DFT-r2SCAN predicts that weberite-type La3TaO7 has a bulk over shear modulus of 1.80, a longitudinal sound speed of 5.64 km/s, a transverse sound speed of 3.18 km/s, a mean sound speed of 3.54 km/s, a Debye temperature of 427 K and a minimum lattice thermal conductivity of 1.1 W/(m K).

DFT-r2SCAN predicts that the copper gold silicide Cu6AuSi2 (space group C2/m) has a unscreened plasma energy of free electrons of 5.94 eV, a least unscreened plasma energy over polarisations of 5.19 eV, a lowest plasmon of 15.54 eV, a plasmonic quality −ε1/ε2 at 633 nm of 0.18, a sunlight absorbed by an opaque piece of 35 % and a daylight through a 10 nm film of 26 %.

r2SCAN shifted to the HSE06 gap gives Cu2MgSnSe4 (space group I-4) a refractive index at long wavelengths of 3.00, an electronic permittivity of 8.99, a refractive index at 589 nm of 3.21, a birefringence at long wavelengths of 0.042, a birefringence at 589 nm of 0.115 and an onset of direct absorption at 1 per μm of 1.00 eV.

DFT-r2SCAN predicts that the La-Pt-Ga compound La3Pt6Ga2 (space group Im-3m) has a states at the Fermi level of 0.51 per eV per atom.

DFT-r2SCAN gives KNaMoO2F4 (space group P4/nmm) an energy above hull of 158 meV/atom, a cohesive energy of 4.46 eV/atom and a density of 3.00 g/cm³.

DFT-r2SCAN gives the yttrium scandium aluminum oxide YSc2AlO (space group P4/mmm) a volume of 18.2 Å³/atom.

DFT-r2SCAN predicts that CaIn2Si2O8 (space group P21/c) has a volume of 14.4 Å³/atom.

DFT-r2SCAN predicts that CaCoBN (space group P4/nmm) has a nearest neighbours (B–N) of 1.38 Å, a nearest neighbours (Co–B) of 2.17 Å and a nearest neighbours (Ca–N) of 2.45 Å.

DFT-r2SCAN gives Zr2TiNb (space group Fm-3m) a mean Bader charge (Zr) of 0.52 e, a mean Bader charge (Ti) of 0.37 e and a mean Bader charge (Nb) of -1.42 e.

DFT-r2SCAN predicts that the Nb-V-Mo compound Nb2V4Mo3 (space group C2/m) has an elastic constant (C46) of 18.9 GPa.

DFT-r2SCAN predicts that the lithium magnesium rhodium oxide Li3MgRh2O6 (space group C2/m) has a volume of 9.1 Å³/atom.

DFT-HSE06 gives the lanthanum plutonium chloride LaPuCl6 (space group P-6) a calculated band gap of 3.29 eV.